Calculated properties

AM05 run on Al2 K1 Na1 Si2 [#99], neutral missing Al atom, 48 atoms/cell (remark: doubtful) finished: net spin moment of the cell = 0.496 μB, largest spin moment on one atom = 0.024 μB
HSE06 hybrid DFT run on Sr6GeO8 [Fm-3m], In substituting for Sr, 8.33% In (remark: doubtful) finished: net spin moment of the cell = 0.000 μB, largest spin moment on one atom = 0.000 μB
r2SCAN meta-GGA run on Ca1 O6 Pb1 Ti2 [#38], neutral interstitial Ti, 40 atoms/cell (remark: doubtful) finished: net spin moment of the cell = 0.002 μB
DFT (PBEsol) run on Al3 Np1 [#221], neutral missing Al atom, 32 atoms/cell (remark: doubtful) finished: net spin moment of the cell = 0.000 μB, largest spin moment on one atom = 3.534 μB
r2SCAN+rVV10 run on Mn1 S4 Sb2 [#2], Se replacing S (site 4 of 4), sublattice concentration 1/16 (remark: not the ground state) finished: net spin moment of the cell = 20 μB, largest spin moment on one atom = 4.438 μB
HSEsol run on O12 V1 W4 [#139], neutral interstitial B atom, 34 atoms/cell finished: net spin moment of the cell = 3.334 μB, largest spin moment on one atom = 2.412 μB
r2SCAN meta-GGA run on Ag1 Al2 Cu1 S4 [#121], Ge replacing Al, sublattice concentration 1/8 (remark: doubtful) finished: net spin moment of the cell = 0.111 μB, largest spin moment on one atom = 0.020 μB
DFT (PBEsol) run on Hf3 Se10 Zr2, neutral missing Se atom (site 3 of 5) in a sheet, 30 atoms/cell (remark: doubtful: the moment doesn't fit the electron count, so bands are partly filled on this k-mesh) finished: net spin moment of the cell = 0.667 μB, largest spin moment on one atom = 0.057 μB
HSE12 run on Cd4 Se7 Te1 Zn4 [#156], Sb replacing Se (site 7 of 7), doped with 14.3% antimony (remark: doubtful) finished: net spin moment of the cell = 0.003 μB, largest spin moment on one atom = 0.017 μB
DFT (PBEsol) run on Al2 Ga2 In3 P7 [#160], neutral missing Ga atom (site 1 of 2), 42 atoms/cell (remark: doubtful: the moment doesn't fit the electron count, so bands are partly filled on this k-mesh) finished: net spin moment of the cell = 0.556 μB, largest spin moment on one atom = 0.049 μB
r2SCAN meta-GGA run on Cu2Ti3O8 [C2/m], neutral Li interstitial, 26-atom cell (remark: not the ground state) finished: net spin moment of the cell = 3 μB, largest spin moment on one atom = 0.548 μB
HSE06 hybrid DFT run on ScIn3S6 [R3], Ti substituting for In (site 1 of 3), 1 in 12 finished: net spin moment of the cell = 1 μB, largest spin moment on one atom = 0.823 μB